Calculated properties

* Ga2BaH2 (space group P-3m1), +1.5% uniaxial strain along [0001]: r²SCAN average transverse strain -0.210 %
* PtMn3 (space group P63/mmc), +1.5% uniaxial strain along [1-100]: DFT-LDA average transverse strain -0.381 %